Calculated properties

When the band of the C-H stretch of CH bonded to two C (5 modes per cell) at the reacting site after the step O-H* + SiPh(OMe)3 → O-SiPh(OMe)2* + MeOH on α-cristobalite SiO2(101) with 4.9 single silanols per nm² (1.6 nm² cell) is calculated with r²SCAN+rVV10 (remark: the product may have lower forms), the d_avg of the bonds involved in the stretching mode is 1.086 Å and the Cartesian IFC between the bonded atoms in the bond direction is 32.1 eV/Å². We ran r²SCAN+rVV10 on the band of the Si-H stretch of SiH bonded to Ge and two Si (one mode per cell) at the reacting site after the step Si2H6(g) → Si2H5* + H* (at the two atoms of one dimer (bare Si and bare Ge)) on otherwise H-covered Si(001)-2×1 (2.4 nm² cell) (remark: the product may have lower forms) and found that its d_avg of the bonds involved in the stretching mode is 1.493 Å and its Cartesian IFC between the bonded atoms in the bond direction is 16.1 eV/Å².